ordered Hf₀.₅Zr₀.₅O₂ (Pc, no. 7), (V(O)–Al(Hf)) defect complex, polar orthorhombic phase, Hf and Zr in alternate (001) planes, charge +2, spin 1/2, on the O site with 2 Hf and 2 Zr at a mean 2.19 Å, about C1 symmetry, nucleus: Zr with 7 O at 2.01 to 2.36 Å, 2.36 Å from the atom with the most spin
functional: HSE06
remark: the isotropic part lacks core polarization
axial hyperfine parameter b of ⁹¹Zr (defined by A∥ = a + 2b): -0.67 MHz

monoclinic ZrO2 (P21/c), vacancy of Zr, charge -1, spin 1/2, about C1 symmetry, nucleus: Zr with 7 O at 2.04 to 2.39 Å, 3.34 Å from the atom with the most spin
functional: DD-PBE0 on HSE06 geometries
remark: the state is in doubt; the isotropic part lacks core polarization
axial hyperfine parameter b of ⁹¹Zr (defined by A∥ = a + 2b): -0.20 MHz

beta-Si₃N₄, Zr(Si) defect, charge -1, spin 1/2, about Cs symmetry, nucleus: Zr with 5 N at 2.02 to 2.70 Å, part of the defect and with the most spin
functional: DD-PBE0 on HSE06 geometries
remark: hardly checked against measurements for such a metal; the orbital term is left out, and may be large; the isotropic part lacks core polarization
axial hyperfine parameter b of ⁹¹Zr (defined by A∥ = a + 2b): -18.5 MHz

α-Al₂O₃, Zr(Al) defect, charge -1, spin 1, about C3 symmetry, nucleus: Zr with 6 O at 2.12 to 2.23 Å, part of the defect and with the most spin
functional: HSE06
remark: hardly checked against measurements for such a metal; the orbital term is left out, and may be large; the isotropic part lacks core polarization
axial hyperfine parameter b of ⁹¹Zr (defined by A∥ = a + 2b): 8.92 MHz